baddeleyite-type HfO2, magnesium incorporated on the hafnium sublattice adjacent to silicon incorporated on the hafnium sublattice
functional: r2SCAN
remark: some electrons of Mg_Hf–Si_Hf(-4) may be the host's own; Mg_Hf–Si_Hf(-4) may not be converged; some electrons of Si_Hf(-2) may be the host's own
binding energy of the complex for (Mg(Hf)-Si(Hf))^{4-} from Mg(Hf)^{2-} + Si(Hf)^{2-} (energy released on pairing): -0.30 eV